First-principles data

formula; system; method; remark; Fermi level position above the In0.5Ga0.5As VBM where the stable charge state changes between 0 and -2 [eV]
F-decorated dangling bond on an As atom bonded to two Ga and one In near the interface between Al2O3 and the In0.5Ga0.5As(110) substrate; interface 2: lower (110) face of In0.5Ga0.5As abutting Al2O3, 1.0 Å into In0.5Ga0.5As; TASK; "one site in one model; a lower structure may be missing; the passivant also bonds to other atoms; the passivant doesn't stay bonded at the defect; the defect moves or rebonds away from this site; the same calculation in HSE06 missed its lab check"; 0.14